1. Hf4AuAgAl6 (space group C2/m, no. 12): DFT-PBEsol mean atomic volume 17.1 Å³/atom
2. GeSi2N4 (space group P21/m, no. 11): PET-OMAD-S (machine-learned potential) mean atomic volume 11.1 Å³/atom
3. Zn3Au3Si2 (space group Pmmm, no. 47), at a pressure of 8 GPa: DFT (LDA) mean atomic volume 14.4 Å³/atom
4. HfTaS2Se2 (space group Pm, no. 6), +1.5% isotropic strain within the (100) plane: PBE+D3(BJ) mean atomic volume 21.6 Å³/atom
5. Fe2CoNi2 (space group R-3m, no. 166): DFT-PBEsol mean atomic volume 10.7 Å³/atom
6. Fe6CuSn4 (space group R-3m, no. 166): DFT-PBEsol mean atomic volume 14.9 Å³/atom
7. ordered NiGe0.5Si0.5 (space group Pmc21, no. 26), +1.2% isotropic strain within the (001) plane: MACE-MPA-0 (machine-learned potential) mean atomic volume 13.0 Å³/atom
8. GaAl5PAs5 (space group P3m1): GFN1-xTB (tight binding) mean atomic volume 17.3 Å³/atom